First-principles data

* As1 O3 Pr1 (space group P2$_1$/m): r2SCAN+rVV10 volume 14 Å³/atom
* I4 K10 O3 (space group I4/mmm): r2SCAN meta-GGA volume 32 Å³/atom
* HfPtZn2 (space group Fm-3m): r2SCAN meta-GGA volume 15 Å³/atom
* Al1 Cu2 Sm1 (space group Pnma): r2SCAN meta-GGA volume 18 Å³/atom